First-principles data

| Crystal | Case | Theory | Remark | Result |
|---|---|---|---|---|
| amorphous SiO2 with 4.1 F per nm² | C atom (in C4H8O; bonded to 3 H and C) of reacted butanal (inserted into a surface Si-O bond), coverage 0.69 per nm² | PBEsol ΔSCF on r2SCAN+rVV10 geometries | its lab check passed, but had no case like this; one small patch, and a learned potential made the glass; the surface is metastable, as it has a lower form; other products may be lower | core-level C 1s binding energy (from the vacuum level of the adsorbate-free surface, calibrated to one measured line) 290.51 eV |
| bare (0001)-oriented ruthenium surface | C atom (in C14H16Ru; bonded to H, 2 C and Ru, and to Ru of the surface) of reacted Ru(EtCp)2 (split into C14H16Ru (on Ru) and 2 × H (on Ru)), coverage 0.99 per nm² | RPBE ΔSCF on r2SCAN+rVV10 geometries | its lab check passed, but had no case like this; other products may be lower | core-level C 1s binding energy (from the Fermi level, calibrated to one measured line) 284.47 eV |